DFT results

Compound & System & Method & Remark & Basal-plane high-frequency permittivity ε_∞,11, 3 ∥ c & Electronic dielectric constant along [0001] \\
\hline
Ca-Hf co-doped wurtzite GaN with 16.7% Ca and 16.7% Hf on the cation sites & fully relaxed, single Ga₃₂Ca₈Hf₈N₄₈ SQS & r²SCAN+rVV10 & this method missed its lab check & 5.79 & 5.91 \\
yttrium-doped wurtzite Al₀.₇₅Sc₀.₂₅N (8.33% of cation sites) & film orientation (0001), -1% biaxial strain, Al₃₂Sc₁₂Y₄N₄₈ simulation cell, one quasi-random structure & DFT-LDA & the same calculation in r2SCAN+rVV10 missed its lab check & 5.43 & 5.65 \\
wurtzite AlN with Be on 4.17% of the cation sites and Zr on 4.17% of the cation sites & stress-free, one quasi-random Al44Be2Zr2N48 cell & r2SCAN meta-GGA & the same calculation in r2SCAN+rVV10 missed its lab check & 4.37 & 4.58 \\
boron-doped wurtzite GaN (16.7% of cation sites) & film orientation (0001), -1% biaxial strain, Ga₄₀B₈N₄₈ simulation cell, one quasi-random structure & r2SCAN meta-GGA & the same calculation in r2SCAN+rVV10 missed its lab check & 5.27 & 5.61 \\